Simulation summary

compound; symmetry; system; theory; result
YScInN3; Imm2; neutral In vacancy, 30-atom cell; DFT (r2SCAN); "net spin moment of the cell 2.926 μB; largest spin moment on one atom 0.297 μB"
Ni2AlO4; I41/amd; neutral B interstitial, 28-atom cell; hybrid DFT (HSE06); "density of states within about 0.4 eV of the Fermi level 0.064 states/eV per atom; spin polarisation near the Fermi level 99.58 %; net spin moment of the cell 15 μB; largest spin moment on one atom 1.706 μB"